Simulation summary

NbV4Mn5 [P4/mmm], (101) surface, 8.5 Å film | GGA-PBEsol | specific surface energy 3.59 J/m²
SrIn2P2 [R-3m], (11-20) surface, 4.1 Å film | r²SCAN | VBM depth below vacuum 3.90 eV
B4PAs2Sb [R3m], Si substituting for B (next to 4 As), 1 in 16 | r2SCAN+rVV10 (remark: doubtful: it includes the strain energy of another functional's geometry) | energy of substitution 1.87 eV
ordered Ga0.75Al0.25P0.5Sb0.5 [#5], neutral vacant Al site (Va_Al), 32-atom cell | HSE | theoretical largest eigenvalue gap in the neighborhood of the Fermi level 0.716 eV | theoretical energy separation between the highest filled and lowest empty states 0.000 eV
CoLa4Cl5 [#12] | GGA-PBEsol | theoretical energy separation between the highest filled and lowest empty states 0.089 eV
MoZr2Ge2 [#127] | LDA | DOS within ~0.2 eV of E_F 0.356 states/eV per atom
ordered W0.5Mo0.5S1.5Se0.5 [#26], Br substitutional on S (Br_S) (site 3 of 3), 1 in 12 | GGA-PBEsol | theoretical largest eigenvalue gap in the neighborhood of the Fermi level 0.541 eV | theoretical energy separation between the highest filled and lowest empty states 0.000 eV
manganese aluminum [#221], Zr substitutional on Mn (Zr_Mn), 1 in 16 | GGA-PBEsol | DOS within ~0.4 eV of E_F 0.909 states/eV per atom | spin polarisation of the electronic states near the Fermi level -65.13 % | largest single-site spin moment (m_max) 2.442 Bohr magnetons
ReLi5N4 [#59], Tc substitutional on Re (Tc_Re), 1 in 4 | r²SCAN (remark: doubtful: two programs disagree under PBEsol) | average distance from the dopant site to its 4 nearest neighbors 1.803 Å
ordered In0.8Al0.2P0.8As0.2 [#119] | HSE (remark: doubtful: it includes the strain energy of another functional's geometry) | ΔE_f -0.41 eV/atom
Al2CuRh [#225], neutral Cu antisite on the Al site (Cu_Al), 32-atom cell, from the pure elements | r2SCAN+SOC (remark: doubtful) | ΔE_f 0.91 eV
Cl2FrK [R-3m], substitutional Rb on the K site, 1 in every 7 substituted | GGA-PBEsol | energy of substitution -0.01 eV
La2Ni2Sn [P4/mbm], (100) surface, 11.2 Å film | optB86b-vdW (remark: doubtful: it includes the strain energy of another functional's geometry) | specific surface energy 1.31 J/m²
TaNb2WMo4 [P2/m] | r²SCAN | average nearest-neighbor distance around Nb (CN = 8) 2.774 Å | average nearest-neighbor distance around W (CN = 8) 2.760 Å
AgRb5As2 [#166] | GGA-PBEsol | ΔE_f -0.31 eV/atom
chalcopyrite magnesium silicon arsenide, Sn substitutional on As (Sn_As), 3.12% Sn | WC | theoretical energy separation between the highest filled and lowest empty states 0.222 eV